At the r2SCAN+rVV10 level, BaLaCl5 in C2/c shows an energy separation between the two highest valence bands of 0.21 eV.